DFT results

Task: estimate the r2SCAN with HSE06 band edges result for zirconium replacing scandium (Zr_Sc) in GaS₅ScSr₂ in Cmc2₁ (growth conditions most conducive to defect formation) (remark: further charges may be stable).
Answer: defect formation energy with E_F halfway between the VBM and CBM -0.52 eV